First-principles data

compound, space group, system, theory, remark, result
GeO₂ on (111) germanium, -, model's 2 Ge atoms bonded to three O and one Ge in the Ge in a stack, PBEsol on HSE06 geometries, atoms' shifts narrowly missed their lab check; one small model of the interface, "average Ge 2p binding-energy shift in the initial-state approximation, referenced to the mean of the interior Ge atoms 0.12 eV; lowest initial-state shift ΔEB of the Ge 2p level relative to its mean in the interior of the germanium 0.11 eV; initial-state Ge 2p binding energy shift (maximum value, zero at the mean line inside the Ge) 0.12 eV"
wolfram, "Im3̄m, No. 229", "freestanding 0.46 nm thick membrane with (111) surface orientation, made, 5-monolayer film, J ∥ [12̄1], 300 K", PBEsol on rescaled r2SCAN geometries, not checked against measurements; very sensitive to the Fermi level, ballistic conductance per unit width at E − EF = -0.2 eV 4.60 G₀/nm; ballistic conductance per unit width at E − EF = -0.1 eV 4.37 G₀/nm; ballistic conductance per unit width at E − EF = +0.1 eV 1.41 G₀/nm; ballistic conductance per unit width at E − EF = +0.2 eV 2.34 G₀/nm
elemental tantalum, "Im3̄m, No. 229", "freestanding 0.23 nm thick membrane with (110) surface orientation, made, number of atomic layers N = 1", RPBE on rescaled r2SCAN geometries, not checked against measurements, formation energy per atom relative to the parent bulk crystal at 0 K 2.768 eV/atom; excess energy normalized by the nominal surface area at 0 K 2.81 J/m2
H at the Σ3 (112)[1-10] symmetric tilt grain boundary in fcc Rh, -, one solute atom per 0.71 nm², RPBE, only its sign in r2SCAN was checked against measurements, "Rice-Wang embrittlement energy per solute atom, signed negative for embrittlers and positive for cohesion enhancers, solute not redistributed after cleavage -0.46 eV"
wurtzite gallium mononitride, "P6₃mc, No. 186", "(Fe_Ga–V_N) defect complex, q = +2, S = 2, approx. Cs point group", PBEsol on HSE06 geometries, -, total spin population on the Fe atoms 3.51 electrons; total spin population on the Ga atoms -0.04 electrons; total spin population on the N atoms 0.53 electrons
otherwise H-terminated Si(110), -, "band of the wag of SiH2 bonded to Cl and Ge (one mode per cell) at the reacting site before the step SiH2Cl* → SiH* + HCl(g) (at two bonded surface atoms (Ge-SiH2Cl and Ge-H)), A_cell = 1.3 nm²", PBEsol, not checked against measurements, absolute IR intensity A per cell (E-field perpendicular to the surface) 95 km/mol
InGaZnO₄ with an amorphous structure, -, "O atom (neighbours Ga at 1.87 Å (which has 4 O), Ga at 1.92 Å (5 O), In at 2.09 Å (5 O); 2.91 Å from the defect) at an O vacancy (charge 0; the missing O was bonded to 2 In and 1 Ga; nearest metals In at 1.4 Å, Ga at 1.7 Å, In at 2.2 Å, Ga at 3.7 Å and Ga at 3.7 Å)", r2SCAN with a full core hole, such values missed their lab check; a learned potential made the glass, "O K-edge onset energy relative to that of the same atom in the defect-free cell -1.11 eV; O K-edge XANES centroid shift (same atom, with defect minus without) -0.11 eV"
the gas-phase reaction S(OiPr)2 → SH(OiPr) + Me2CO, -, -, r2SCAN-D4//PBE0-D3(BJ), not checked against measurements, Δ‡H at 298 K (one step) 179.5 kJ mol⁻¹
6-layer stack of BN in Ab Bc Ab Bc Ab Bc stacking, -, "stacking listed bottom to top, anions in uppercase", HSE06 on r2SCAN+rVV10 geometries, not checked against measurements, average electrostatic potential at the atoms of layer 2 relative to those of layer 1 (layers numbered from the bottom) 130.9 mV; average electrostatic potential at the atoms of layer 3 relative to those of layer 2 (layers numbered from the bottom) -109.7 mV; average electrostatic potential at the atoms of layer 4 relative to those of layer 3 (layers numbered from the bottom) 111.7 mV; average electrostatic potential at the atoms of layer 5 relative to those of layer 4 (layers numbered from the bottom) -112.8 mV; average electrostatic potential at the atoms of layer 6 relative to those of layer 5 (layers numbered from the bottom) 87.8 mV
single Ru interstitial in H-free a-SiOC containing 9% C, -, "q = +1, midgap Fermi level, mean over the most stable site in each supercell", PBEsol on r2SCAN geometries, not checked against measurements; the glass is a bond-switching model; this method may prefer other sites, incorporation energy with respect to bulk Ru 4.81 eV; solution energy relative to a free Ru atom -2.96 eV
bare monoclinic ZrO2(-111), -, "surface Zr atom (bonded to 6 O, and to O of the adsorbate; 0.8 Å below the adsorbate-free surface's top heavy atom; one of 2 alike) beside reacted H2O2 (split into HO2 (on Zr) and H (on O)), coverage 0.75 per nm²", r2SCAN on r2SCAN+rVV10 geometries, other products may be lower, Bader charge on Zr in the ground state 2.65 e; Bader charge of Zr with the core hole (hole charge included) 2.70 e; range (max − min) of Zr 3d5/2 shifts over like atoms in the initial-state approximation 0.11 eV
gas-phase reaction SbH2(iBu) → SbH3 + Me2C=CH2, -, -, PBE0-D3(BJ), -, "magnitude of the imaginary frequency at the transition state 940 cm-1; transition-state C-H bond length (bond being broken) 1.353 Å; transition-state Sb-C bond length (bond being broken) 2.845 Å; r‡(Sb···H), forming 1.940 Å"
gas-phase ion-pair formation e⁻ + Zr(NH2)2(NMe2) → Zr(NH2)2⁺ + NMe2⁻ + e⁻, -, -, B2GP-PLYP-D3(BJ)//ωB97X-D3(BJ), not checked against measurements, thermodynamic threshold energy at 0 K 9.60 eV
SiH₃Cl* → SiH₃* + Cl* on Si/Ti-terminated Ti₅Si₃(0001), -, -, optB88-vdW//rev-vdW-DF2, "the same calculation in rev-vdW-DF2 missed its lab check; the program warned about an electronic state; an earlier saddle may be higher; it probably has a faster way to split; no saddle, and the path may rise further", "barrier along the proposed path, relative to the adsorbed reactant 0.02 eV; Ea,app along the proposed path (gas-phase reactant as reference) -2.52 eV"
ionizing collision of an electron with a free HfCl molecule yielding Hf + Cl⁺ + 2e, -, -, ωB97M-V//ωB97X-D3(BJ), not checked against measurements; an atom's spin-orbit lowering may be too small, thermodynamic threshold energy at 0 K 18.06 eV
"Sc-doped layered hexagonal AlN (16.7% of cation sites, layers held flat)", -, "fully relaxed, single Al₄₀Sc₈N₄₈ SQS", LDA, not checked against measurements, energy relative to the wurtzite phase 98.0 meV per formula unit
reaction Ir(MeCp)(cod)* → Ir(cyclo[CCH2CH2CHCHCH2CH2CH])(MeCp)* + H* on Ir(111) precovered with 5.6 NH per nm², -, "1.61 nm² cell, cod: 1,5-cyclooctadiene", rev-vdW-DF2, this method missed its lab check on clean surfaces' barriers; the layer has a lower arrangement that the search missed; the search may have missed a lower arrangement of the layer; it binds differently on the clean surface; the clean surface's value is doubtful, "change in transition-state energy from the clean surface, with both energies relative to the gas 1.05 eV"
pristine TiN(100), -, "O atom (bonded to H and C, and to Ti of the surface) of intact adsorbed CF3COOH, θ = 0.86 nm⁻²", PBEsol ΔSCF on r2SCAN+rVV10 geometries, "not checked against measurements; at best metastable, as a reacted form is lower", "oxygen 1s binding energy plus the work function of the adsorbate-free surface, relative to the 1s binding energy of oxygen bonded to hydrogen and carbon in CF₃COOH vapor -4.80 eV"
gas-phase reaction Cu(hfac)2 → Cu(hfac)(CF3) + CF3C(O)CHCO, -, hfac: hexafluoroacetylacetonate, RPBE//PBE0-D3(BJ), "the same calculation in ωB97M-V missed its lab check on main-group barriers; a bond opens before this saddle, over an unknown barrier", "one-step enthalpy of activation, 298 K 207.3 kJ mol⁻¹"
columbium, "Im3̄m, No. 229", gold on the niobium sublattice at the γus configuration for (110) slip by 1/2[11̄1], r²SCAN, -, "QTAIM charge of Au in the site adjacent to the fault plane -1.60 e; nearest-neighbor distance of Au on the site nearest the fault plane 2.816 Å; Q_Bader(Au), far from the fault -1.64 e; dNN(Au) far from the fault 2.901 Å; relaxation volume far from the fault -2.0 Å³"
wurtzite Al0.67Sc0.33N with Zn on 2.08% of the cation sites and Si on 2.08% of the cation sites, -, "stress-free, one quasi-random Al30Sc16SiZnN48 cell, single domain", LDA, the same calculation in r2SCAN+rVV10 missed its lab check, "d33 piezoelectric coefficient 32.2 pm/V; d31 piezoelectric coefficient -11.5 pm/V; d15 piezoelectric coefficient -2.7 pm/V; substrate-clamped piezoelectric response d33,f along c 15.17 pm/V"
SiHI₃_ads → SiHI₂_ads + I_ads step on the Ru/Si-terminated surface of CsCl-type RuSi(110), -, -, optB88-vdW//rev-vdW-DF2, not checked against measurements, reaction energy with each species adsorbed separately -1.83 eV
[Cu(NH₂OH)(H₂O)₅]2+ cation in aqueous media, -, "octahedral, doublet, ligand bound by 1 amine N, protonated at O on N; ligand, in any protonation state: hydroxylamine", B3LYP-D4/C-PCM with 12 explicit outer waters, -, average distance from copper to the coordinated amino nitrogen 2.037 Å; mean Cu–O(water) bond distance 2.188 Å; number of H-bonds donated by the solute to the outer waters 9; number of H-bonds accepted from outer-shell waters 3
the gas-phase dissociation In(iPr-fmd)2⁺ → In(iPr-fmd) + iPr-fmd⁺ (rearranged), -, "iPr-fmd: N,N'-diisopropylformamidinato", ωB97M-V//ωB97X-D3(BJ), not checked against measurements, dissociation energy at 0 K 2.25 eV
a-HfO₂ with an OH site density of 6.7 sites/nm², -, "methoxo(methyl)bis(methylcyclopentadienyl)hafnium adsorbed on a full inhibitor layer of butanethiol (bound by BuSH + OH* → C4H9S* + H2O; 3.3 per nm²), less one molecule per cell,, slab cell with a surface area of 1.19 nm²", transition-state theory on HSE06-D3(BJ)//r2SCAN+rVV10, not checked against measurements; one patch of a glass that a learned potential made; with estimated vibrations, activation energy of non-dissociative desorption at 250 °C (Arrhenius) 0.89 eV; log10 of the molecular desorption rate constant in s⁻¹ at 150 °C 8.1; log10 of the molecular desorption rate constant in s⁻¹ at 250 °C 10.1; log10 of the molecular desorption rate constant in s⁻¹ at 350 °C 11.5
gaseous MnOF2, -, name: difluorooxomanganese, B2GP-PLYP-D3(BJ)//ωB97X-D3(BJ), not checked against measurements; spin-contaminated, ionization energy without geometry relaxation 11.26 eV; adiabatic IE 11.07 eV; adiabatic electron affinity (EA_a) 3.33 eV; VDE of the anion 3.97 eV
78° asymmetrical (5 1 3)/(5̄ 2 1) grain boundary of NiSi (MnP structure), -, -, r²SCAN, not checked against measurements, grain boundary formation energy 0.98 J/m2
"wz-GaN:Zn,Hf with 8.33% Zn and 8.33% Hf as percentages of all cation sites", -, "(0001) film, equibiaxial strain 0%, one SQS realization, cell contents Ga₄₀Zn₄Hf₄N₄₈", r2SCAN+rVV10, not checked against measurements, thickness-mode electromechanical coupling coefficient kt² 3.7 %
an isolated pair of neutral Li and Tc atoms, -, "lowest electronic state found, classical scattering by the repulsive part of the potential, by centre-of-mass energy", scalar-relativistic LDA, not checked against measurements, diffusion cross section at 100 eV 1.89 Å²; diffusion cross section at 300 eV 1.01 Å²; diffusion cross section at 1000 eV 0.441 Å²; diffusion cross section at 3000 eV 0.169 Å²
S on the Si site at the (114)[11̄0] symmetric tilt grain boundary in C11b WSi₂, -, "Si-site substitution, d = 0.7 Å from the GB plane, GB area per solute 0.82 nm²", r²SCAN, not checked against measurements, segregation energy relative to a substitutional site in bulk WSi₂ (negative = favorable segregation) -0.96 eV
interstitial H near the Si(110)/SiO₂ interface, -, "depth 1.5 Å in Si (interface 1), bonded to 2 Si in charge state +1 and to 1 Si in charge state -1", HSE06, one site in one model; this method missed its lab check, isotropic 29Si hyperfine parameter at the most spin-polarized atom in charge state 0 -275.5 MHz
methylated silica glass (SiCOH) with three Si atoms for every two methyl groups (simulation cell Si₂₇C₁₈O₄₅H₅₄), -, "one N2 molecule, guest in the most stable position of one cell, its centre 3.1 Å from the nearest atom of the empty glass, nearest guest–host pair N–H at 2.91 Å", r2SCAN on r2SCAN+rVV10 geometries, not checked against measurements; the glass is a bond-switching model, "insertion energy (from the gas phase, negative when bound) -0.05 eV"